Simulation summary

Formula  Case  Method  Remark  ⁶⁹Ga isotropic hyperfine coupling [MHz]  Axial hyperfine coupling constant b of ⁶⁹Ga (with A∥ = a + 2b) [MHz]
GaN  Mg–Cd defect pair (Mg_Ga–Cd_Ga), charge 0, spin 1, about Cs symmetry, nucleus: Ga with 4 N at 1.93 to 1.96 Å, 5.2 Å from the atom with the most spin  r2SCAN on HSE06 geometries  the isotropic part lacks core polarization; in a test radical the isotropic part was over 25% off the all-electron value  -33.3  0.96
GaAs  Ti interstitial, charge +1, spin 3/2, about Td symmetry, nucleus: Ga with 4 As at 2.45 to 2.46 Å, 4.71 Å from the atom with the most spin, mean of 12 alike  DD-PBE0 on HSE06 geometries  the isotropic part lacks core polarization  10.8  0.32